- CaY4Mg5 (P4/mmm): r2SCAN meta-GGA plasma frequency 3.09 eV, rms Fermi velocity 3.52 ×10⁵ m/s, resistivity times mean free path 19.9 ×10⁻¹⁶ Ω m², lowest plasma frequency 2.96 eV, highest plasma frequency 3.16 eV, resistivity times mean free path along best axis 18.8 ×10⁻¹⁶ Ω m²
- PtCu7 (Fm-3m): r2SCAN meta-GGA mean Bader basin volume (Pt) 17.4 Å³, mean Bader basin volume (Cu) 11.3 Å³
- Sc2CrIr5B2 (P4/mbm): r2SCAN meta-GGA electrons per atom (filled shells, B 2p) 2.6, band centre from the Fermi level (filled shells, B 2p) -5.58 eV
- Ba2Cu2S3 (C2/m): r2SCAN+rVV10 bulk over shear modulus 2.78, longitudinal sound speed 3.99 km/s, transverse sound speed 1.97 km/s, mean sound speed 2.21 km/s, Debye temperature 224 K, minimum lattice thermal conductivity 0.51 W/(m K)
- CaMg2MoN4 (Pmn21): r2SCAN meta-GGA elastic constant (C44) 49.7 GPa, elastic constant (C55) 70.0 GPa, elastic constant (C66) 61.9 GPa
- URh6In (P4/mmm): r2SCAN meta-GGA field gradient Vzz (In) 2.77 ×10²¹ V/m², field gradient's asymmetry (In) 0.00, quadrupole coupling size (In) 51.7 MHz, highest NQR line (In) 8.62 MHz
- ScPtP (Pnma): HSE06 hybrid DFT calculated band gap with spin-orbit coupling 0.00 eV
- MnNiIrGa (I-4m2): r2SCAN meta-GGA states at the Fermi level per eV per atom of its element (Mn 3d) 0.10, states at the Fermi level per eV per atom of its element (Ni 3d) 0.28, states at the Fermi level per eV per atom of its element (Ir 5d) 0.22, states at the Fermi level per eV per atom of its element (Ga 4s) 0.005, states at the Fermi level per eV per atom of its element (Ga 4p) 0.11
- La2PN (P2/c): r2SCAN meta-GGA distance to the next valence band 0.00 eV
- SrPtAl3 (Pnma): r2SCAN meta-GGA resistivity times mean free path along worst axis 33.1 ×10⁻¹⁶ Ω m²
- Rb2AgPbCl6 (P21/c): r2SCAN+rVV10 nearest neighbours (Ag–Cl) 2.59 Å, nearest neighbours (Pb–Cl) 2.72 Å, nearest neighbours (Rb–Cl) 3.34 Å
- SrCa2Si3O9 (P-1): r2SCAN meta-GGA hole mass (along [110]) 1.1 m_e, hole mass (at 14° from [1−1−1]) 45 m_e